First-principles data

Formula & Case & Functional & Remark & E_pass with O₂ and N₂ molecules, EF at midgap of GaN, negative means exothermic [eV] \\
\hline
O substituted for the threefold-coordinated N of a dangling bond backed by three Ga, near the HfO₂/GaN(0001) interface & 1.2 Å deep in GaN, interface 2, N-face (0001̄) GaN/HfO₂ & HSE06 hybrid DFT & one site in one model; not checked against measurements & -3.65 \\
O substituted for the threefold-coordinated N of a dangling bond backed by three Ga, near the Al₂O₃/GaN(0001) interface & 1.3 Å deep in GaN, interface 2, N-face (0001̄) GaN/Al₂O₃ & r2SCAN meta-GGA & one site in one model; not checked against measurements & -4.11 \\